Calculated properties

Crystal	Symmetry	System	Functional	N height above the topmost atom of the film [angstrom]	Smallest N adatom–Os nearest-neighbour separation [angstrom]
osmium	P63/mmc, no. 194	free-standing (0001) slab, 1.08 nm thick,, 5 layers of atoms, upper face decorated with ordered nitrogen adatoms at an areal density of 7.7 nm⁻²	r2SCAN	1.12	1.95